Computed values

Calculations on a surface Al atom (bonded to 10 Al, and to Mo of the adsorbate; 2.2 Å below the adsorbate-free surface's top heavy atom) beside the adsorbed product of the step MoO2Cl* → MoO2* + Cl* (earlier: MoO2Cl2 dissociates at its bond to Cl) on Al(111) (clean surface) (coverage 0.91 × 10¹⁴ cm⁻²) with r²SCAN+rVV10 (remark: the product may have lower forms) yield a d_min(Al–Al) of 2.73 Å, a maximum Al–Al bond length of 2.89 Å and a d(Al–Mo_ads) of 2.75 Å.